- surface-bound CH3F on IrSi (011) in the b < a < c axis setting, Si-terminated: rev-vdW-DF2 shortest F–Si bond length between adsorbate and surface 2.22 angstrom, d_max(C-H) within the adsorbate 1.10 angstrom, d(C–F) in the adsorbate 1.45 angstrom
- F adatom on Ir(211) already carrying 16.4 Si atoms/nm², 1.09 nm² surface supercell: rev-vdW-DF2 (remark: the surface itself rearranges; the layer is metastable) shortest F–Si bond length between adsorbate and surface 1.62 angstrom
- F* on Si(100)-(2×1) (1 NH2 + 1 H per dimer, all NH2 on the same side of the row), θ = 0.85 nm⁻²: r2SCAN+rVV10 (remark: a bond of the surface opens) shortest bond from adsorbate F to surface Si 1.62 angstrom